DFT results

According to OFR2, YTiSi [P4/nmm, no. 129] has a formation energy of -0.70 eV atom⁻¹.

According to DFT (r2SCAN), Hf2Zn3Ga [Pmm2, no. 25] has a mass density of 10.43 g cm⁻³, an average distance from each atom to its closest neighbor of 2.600 angstrom, a unit-cell parameter a of 3.158 angstrom, a length of lattice vector b of 4.265 angstrom, a lattice parameter c of 7.361 angstrom and an average distance from the Hf site to its 14 nearest neighbors of 2.956 angstrom.

At the HSE06+D3(BJ) level, Sn3Se4Te2 [P-3m1, no. 164] (uniaxial strain ∥ [11-20]: -0.8%) shows a DOS within ~0.2 eV of E_F of 0.075 states/eV per atom, a strain-induced change in total energy of 0.418 meV/atom and a σ (uniaxial, tension positive) of -0.589 GPa.

At the DD-r²SCANH+SOC level, CdS [P42/mnm, no. 136] (uniaxial strain ∥ [110]: -2.4%) shows a calculated minimum direct band gap of 2.806 eV. Experiment gives unstrained CdS (P63mc) a band gap of 2.42 eV (bulk).